DFT results

## PbThMo10Re2Se6S10 (space group P-1)
HSE06 hybrid DFT results
calculated smallest direct band-gap energy E_g,dir: 1.54 eV